Simulation summary

| Formula | Symmetry | Theory | Remark | Energy of formation [eV/atom] |
|---|---|---|---|---|
| Ba2Au6In | Fm-3m | vdW-DF-cx | doubtful: it includes the strain energy of another functional's geometry | -0.52 |